DFT results

| Formula | Space group | System | Functional | Remark | Result |
|---|---|---|---|---|---|
| gas-phase reaction [IrCl(CO)2]2 → 2 IrCl(CO)2 | - | - | PBE0-D3(BJ) | not checked against measurements | enthalpy of dissociation at 298 K 217.9 kJ mol⁻¹; entropy of reaction, ΔS_rxn (T = 298 K, P = 1 bar) 201 J/(mol K) |
| hydroxylated α-Al2O3(0001), with 15.3 bridging OH per nm² | - | reaction O-H* + Hf(OtBu)4 → O-Hf(OtBu)3* + tBuOH (first ligand exchange), 1.37 nm² cell | RPBE//r²SCAN+rVV10 | not checked against measurements | ΔE_ads before reaction (negative if bound) 2.00 eV; ΔE_rxn from the separated reactants to the separated products 0.89 eV; reaction energy for the lowest-energy site found, between separated reactants and separated products 0.52 eV; E_rxn with the gaseous product still adsorbed, relative to the separated reactants 1.97 eV; desorption energy of the volatile product -1.08 eV |
| bare Al(111) | - | surface Al atom (bonded to 12 Al; 2.3 Å below the surface's top heavy atom; one of 16 alike) | RPBE ΔSCF on r²SCAN+rVV10 geometries | its lab check passed, but had no case like this | Al 2p3/2 binding energy (referenced to the Fermi level, calibrated to one measured line) 72.63 eV; Al 2p3/2 relative binding energy (substrate line set to zero) -0.01 eV |
| the gas-phase dissociative electron attachment e⁻ + GeBr3 → GeBr2⁻ + Br | - | - | r²SCAN-D4//ωB97X-D3(BJ) | not checked against measurements | thermochemical reaction threshold ΔE(0 K) 0.01 eV |
| beta-Si₃N₄ | P6₃/m, hexagonal | Pd atom occupying a Si lattice site, net spin 2 μB at charge -2 and 1 μB at charge -3 | HISS | - | mass-weighted displacement ΔQ between charge states -2 and -3 3.73 amu^½ Å; largest atomic displacement between the -2 and -3 charge states 0.32 Å |
| Si(100)-(2×1), with one F on each dimer atom | - | etch step (*Si)2(*SiF)SiF → the surface without it + SiF2(g) (SiF2 leaving, with its neighbour's F), 1.18 nm² cell | rev-vdW-DF2//r²SCAN+rVV10 | r2SCAN+rVV10 missed its lab check on desorption; for the first to leave a perfect terrace; other bonds change too | reaction energy to the separated products 4.13 eV |
| Ir | Fm-3m | Ti on Ir's site at the top of the slip by 1/6[11-2] on (111) | PBEsol on r²SCAN geometries | not checked against measurements | segregation energy at the site closest to the fault plane (negative = bound) 0.008 eV; minimum segregation energy among sites near the fault, negative if attractive -0.153 eV |
| C_i near the SiO₂/4H-SiC(1-100) interface | - | 0.9 Å into the 4H-SiC from interface 1, bonded to 3 C at charge +2, bonded to 3 C + 1 Si at charge -4 | HSE06 | one site in one model; a metastable level; includes a wider rearrangement of the stack; the defect moves or rebonds away from this site; this method missed its lab check | thermodynamic charge-state transition energy (0/-1) measured from the valence band top of 4H-SiC 2.93 eV; EC − E(0/-1) for 4H-SiC 0.20 eV; trap energy ET − EV for the 0/-1 transition, with respect to the a-SiO₂ valence band 5.08 eV; (0/-1) charge transition level below the CBM of amorphous SiO₂ 2.39 eV |
| gaseous NBr⁺ | - | cation of: nitrogen monobromide | ωB97M-V//ωB97X-D3(BJ) | - | ground-state multiplicity 2 |
| gas-phase dissociation GeMeCl2 → GeMeCl + Cl | - | - | CCSD(T)//ωB97X-D3(BJ) | not checked against measurements | energy required to break the bond at T = 0 K 2.56 eV |
| hydroxylated m-ZrO₂(-111) at a bridging OH coverage of 4.5 nm⁻² | - | - | PBEsol ΔSCF on r²SCAN+rVV10 geometries | its lab check passed, but had no case like this | O 1s core ionization energy at an interior site around 5 Å deep (from the vacuum level, calibrated to one experimental peak) 534.83 eV |
| anatase-phase TiO₂ with 4 Y substituted for Ti and 2 O atoms removed in a cell of 8 formula units | - | lowest arrangement found, stress-free, space group C2/c, the ideal anatase cell's axes a ≤ b, single domain at 0 K and fixed strain | PBEsol | the same calculation in r2SCAN+rVV10 missed its lab check; the anatase cell is probably only metastable; the anatase cell is partly reconstructed | εr along b between E = −1 and +1 MV/cm 18.9; electric-field-induced polarisation in the b direction under 1 MV/cm 1.59 μC/cm²; charged energy density for a b-axis field of 1 MV/cm 0.80 J/cm³ |
| amorphous InGaZnO4 of low density (5.24 g/cm³) | - | In atom (bonded to 5 O; 3.74 Å from the defect) at an O vacancy (charge 0; the missing O was bonded to 2 Ga and 1 Zn; nearest metals Ga at 1.6 Å, Ga at 1.7 Å, Zn at 2.6 Å, Ga at 3.3 Å and Zn at 3.5 Å) | r2SCAN | such values missed their lab check, which had only other elements; a learned potential made the glass | ¹¹⁵In NQCC (C_Q) -338 MHz; quadrupolar asymmetry parameter ηQ 0.56 |
| gas-phase reaction MnCp(CO)2(NH3) → MnCp(CO)(NH3) + CO | - | - | PBE0-D3(BJ) | this method missed its lab check; a ground state's spin is unsure | bond dissociation enthalpy at 298 K 156.2 kJ mol⁻¹; entropy of reaction, ΔS_rxn (T = 298 K, P = 1 bar) 184 J/(mol K) |
| low quartz (SiO₂) | - | As atom occupying a Si lattice site next to an Al atom occupying a Si lattice site, charge -1, spin 1/2, about C1 symmetry, nucleus: O with 2 Si at 1.62 Å, 4.19 Å from the atom with the most spin | PBEsol on HSE06 geometries | this charge is never the stable one | ¹⁷O isotropic hyperfine coupling constant -4.24 MHz; anisotropic ¹⁷O hyperfine coupling constant b (A∥ = a + 2b) -2.88 MHz; ¹⁷O nuclear quadrupole coupling e²Qq/h -4.67 MHz; spin density integrated over the atom's Voronoi cell 0.017 electrons |
| Si-N bond breaking in silicon nitride (modeled by the cluster Si(NHSiH₃)₃-NH₂) by H2O with assistance from 1,2-ethanediamine in aqueous solution | - | 3 further explicit waters, etchant at 1 mol/L, associative path | ωB97M-V/SMD//B3LYP-D4 | this method missed its lab check; ωB97M-V's Si-N barriers are far below those from measured etch rates | ΔE‡_elec(gas) contribution to ΔG‡ (25 °C) -15.9 kJ mol⁻¹; implicit solvation contribution to the free energy barrier at 25 °C 7.4 kJ mol⁻¹; zero-point vibrational energy (ZPVE) contribution to the Gibbs energy of activation at 25 °C 9.8 kJ mol⁻¹; thermal enthalpy term in the activation free energy at 25 °C -5.0 kJ mol⁻¹; contribution of the entropy of activation to ΔG‡ at 25 °C (−TΔS‡) 67.5 kJ mol⁻¹ |
| the third transition state in the aqueous cleavage of the Ge-N bond of Ge(OH)3-NH2 (a cluster model of the oxidised surface of a nitride of Ge) by F⁻ | - | 3 further explicit waters, etchant at 1 mol/L, associative path; at this point: H transfer | ωB97M-V/SMD//B3LYP-D4 | - | Wiberg bond index (WBI) for the Ge-N bond to the departing group 0.43; charge of the central Ge in Knizia's intrinsic atomic orbital scheme 1.72 e; IAO charge on the leaving N -0.75 e |
| the gas-phase reaction PdCp(allyl) + NH3 → PdCp(NH2) + propene | - | - | transition-state theory on r²SCAN-D4//PBE0-D3(BJ) | not checked against measurements; the saddle lies below the separated products; a ground state's spin is unsure; the barrier from the reactants' complex may be much higher | log10 of the pseudo-first-order rate constant in s⁻¹ at 100 Pa of co-reactant and 200 °C -7.3; log10 of the pseudo-first-order rate constant in s⁻¹ at 100 Pa of co-reactant and 300 °C -4.8; log10 of the pseudo-first-order rate constant in s⁻¹ at 100 Pa of co-reactant and 400 °C -3.7 |
| one Co atom on substrate-free monolayer 1H-MoSe₂ with a Mo-centred vacancy including three of its first-shell Se atoms (cut from the top face) | - | where it lands from above, in a periodic sheet of 77 atoms | r²SCAN+rVV10 | - | HOMO energy relative to the vacuum level on the atom's side -5.18 eV; lowest unoccupied level relative to vacuum on the atom side -4.58 eV |
| CH₂C* → CHC* + H* on Rh(211) | - | - | rev-vdW-DF2 | - | r(C···H) of the scissile bond in the transition structure 1.56 Å; magnitude of the imaginary frequency at the transition state in the rigid-slab approximation 828 cm⁻¹; q_Bader(ads) at the TS -0.44 e; ZPE difference between transition state and initial state -0.11 eV |
| SiH(NMe2)3 adsorbed on Si0.5Ge0.5(100)-(2×1), with one H on each dimer atom | - | coverage 0.82 per nm², intact | r²SCAN+rVV10 | one random arrangement of the alloy | closest nonbonded contact between adsorbate H and surface Ge 2.96 Å |
| intermediate of the gas-phase reaction Al(CH3CH(CH3)O)(CH3)2 + cyclo[OSiH2OSiH2OSiH2OSiH2] → Al(OSiH2OSiH2OSiH2OSiH2OCH(CH3)2)(CH3)2 | - | singlet, with both the old and the new bonds; second reactant: a molecular model of a siloxane ring of four Si; surface modeled: silica | PBE0-D3(BJ)//ωB97X-D3(BJ) | not checked against measurements | 298 K enthalpy referenced to the isolated reactants -99.0 kJ mol⁻¹ |
| transition state 2 for aqueous-phase rupture of the Y–O bond by F⁻ in an YCl₂(H₂O)-OY(OH)₂(H₂O) cluster representing Y₂O₃ | - | 3 further explicit waters, etchant at 1 mol/L, a path on which the metal first binds the new group; at this point: Y-O breaks | B3LYP-D4/C-PCM | - | distance between the central Y and the leaving O 3.360 Å; modulus of the imaginary frequency ωi 88 cm⁻¹ |
| amorphous Ta2O5 with 4.7 OH per nm² | - | band of the bend of OH bonded to two Ta (the lower in wavenumber of 2 such; one mode per cell), 1.3 nm² cell | r²SCAN+rVV10 | such values missed their lab check in r2SCAN+rVV10; one small patch, and a learned potential made the glass | wave number (harmonic) 804 cm⁻¹; vibrational wavenumber in the harmonic approximation with hydrogen exchanged for deuterium 626 cm⁻¹ |
| Al(CH₃)₂Cl on the γ-TiAl(110) surface terminated by Al | - | - | rev-vdW-DF2 | - | shortest adsorbate-surface Al-Al bond length 2.64 Å; nearest-neighbour Al_ads–Ti_surf distance 2.79 Å; nearest-neighbour C_ads–Al_surf distance 2.14 Å; nearest-neighbour Cl_ads–Al_surf distance 2.36 Å; longest aluminum-carbon bond length in the adsorbate 2.30 Å; aluminum–chlorine bond length in the adsorbate 2.41 Å |
| the reaction Mo(C6H6)(CO)3(g) + 3/2 H2O2(g) → Mo(s) + C6H6(g) + 3 CO2(g) + 3/2 H2(g) | - | - | ωB97M(2) with measured sublimation enthalpies | the same calculation in ωB97M-V missed its lab check | enthalpy change of the reaction at 298 K -5.61 eV |
| the aqueous cleavage of the Si-O bond of Si(OH)F2-OSiH3 (a cluster model of SiO2) by NH2O⁻ | - | 3 further explicit waters, etchant at 1 mol/L, associative path | LC-ωPBE-D3(BJ)/SMD//B3LYP-D4 | this method missed its lab check | Gibbs free energy of association of the separated reactants into the reactant complex at 25 °C -39.6 kJ mol⁻¹; first transition-state Gibbs energy referenced to infinitely separated reactants (silicon–oxygen bond formation and 2 hydrogen transfers, 25 °C) -4.1 kJ mol⁻¹; G(first intermediate, adduct) − G(separated reactants) at 25 °C -60.7 kJ mol⁻¹; ΔG(separated reactants → transition state 2) for forming the Si–O bond at 25 °C -17.5 kJ mol⁻¹; Gibbs energy ΔG of the 2nd intermediate (addition complex) relative to the infinitely separated reactants at 25 °C -32.7 kJ mol⁻¹; Gibbs free energy of TS3 (Si-O bond cleavage) relative to the separated reactants at 25 °C 9.3 kJ mol⁻¹ |
| H elimination from adsorbed cyclo[CH₂CH₂CH₂CHCH] to adsorbed cyclo[CH₂CH₂CHCHCH] plus adsorbed H on the Al-terminated Al₃Ta(110) surface | - | - | harmonic transition-state theory on optB88-vdW//rev-vdW-DF2 | the same calculation in rev-vdW-DF2 missed its lab check on barriers; a lower minimum than the products' lies just after the saddle | log10 of the backward rate constant in site⁻¹ s⁻¹ at 300 °C and unit coverages 4.6 |
| solid Al(C14H22N5)(Me)2 (C14H22N5 has SMILES Cc1cc(C)n(CC[N-]CCn2nc(C)cc2C)n1) | - | molecular crystal, space group P21/c, 4 formula units per primitive cell | rev-vdW-DF2 | - | mass density 1.198 g cm⁻³; lattice constant along the unique axis 9.466 Å |
| gas-phase dissociative ionization e⁻ + AlMe3(NMe3) → AlMe3⁺ + NMe3 + 2 e⁻ | - | - | r²SCAN-D4//ωB97X-D3(BJ) | not checked against measurements | thermochemical reaction threshold ΔE(0 K) 9.82 eV |
| electron-impact ion-pair formation from gas-phase Al(PH₃) giving PH₃⁺ + Al⁻ | - | - | CCSD(T)//ωB97X-D3(BJ) | not checked against measurements | thermochemical reaction threshold ΔE(0 K) 9.64 eV |
| hexagonal Cu₃Sn | P6₃/mmc, hexagonal | r2SCAN structure | LAK + Boltzmann transport with a constant mean free path | the same calculation in r2SCAN missed its lab check | ordinary Hall coefficient for B ∥ a and ωcτ ≪ 1 at 295 K (RH < 0 for electrons) 1.54 ×10⁻¹⁰ m³/C; low-field ordinary Hall coefficient RH at 295 K for B ∥ c 1.91 ×10⁻¹⁰ m³/C; directional mean of the ordinary Hall coefficient for ωcτ ≪ 1 at 295 K (RH < 0 for electrons) 1.66 ×10⁻¹⁰ m³/C |